DFT-PBE gives trigonal W2V2Se3Te5 [P3m1, no. 156] (no spin) (remark: doubtful: it includes the strain energy of another functional's geometry) a ΔE with respect to the FM-initialized state of 91.92 meV per V atom.